{"formula": "amorphous form of InGaZnO4", "case": "O atom (neighbours Zn at 1.92 Å (which has 4 O), In at 2.08 Å (5 O), In at 2.08 Å (5 O); 3.91 Å from the defect) at an O vacancy (charge 0; the missing O was bonded to 2 In and 2 Zn; nearest metals In at 1.4 Å, Zn at 1.8 Å, In at 2.4 Å, Zn at 2.8 Å and In at 3.8 Å)", "xc": "r2SCAN with a full core hole", "remark": "such values missed their lab check; a learned potential made the glass", "O K-edge XANES onset shift (same atom, with defect minus without) [eV]": -0.67, "shift in the center of gravity of the O K-edge absorption relative to the same atom without the defect [eV]": -0.28}
{"formula": "amorphous 4:2:3 indium-gallium-zinc oxide", "case": "O atom (of a hydroxyl; neighbours Zn at 1.89 Å (which has 4 O), Zn at 1.93 Å (4 O); H at 0.977 Å; 0.98 Å from the defect) at interstitial H (charge +1; as a hydroxyl; nearest metals Zn at 2.4 Å, Zn at 2.5 Å, Zn at 2.6 Å, In at 2.8 Å and In at 3.6 Å)", "xc": "r2SCAN with a full core hole", "remark": "such values missed their lab check; a learned potential made the glass; includes a lasting rearrangement of the glass", "O K-edge XANES onset shift (same atom, with defect minus without) [eV]": 2.08, "shift in the center of gravity of the O K-edge absorption relative to the same atom without the defect [eV]": 1.01}